DFT results

compound; case; theory; remark; d_min(Ti–Si) [Å]; longest Ti–Si bond length [Å]; Ti–Cl(ads) bond length [Å]; Ti–Al(ads) bond length [Å]
bare C54-TiSi2(001); "surface Ti atom (bonded to 8 Si, and to Cl and Al of the adsorbate; 0.1 Å above the adsorbate-free surface's top heavy atom) beside reacted AlCl3 (inserted into a surface bond), coverage 0.64 per nm²"; r2SCAN+rVV10; "the thin slab distorts; the surface is metastable, as it has a lower form; other products may be lower"; 2.56; 2.86; 2.56; 3.04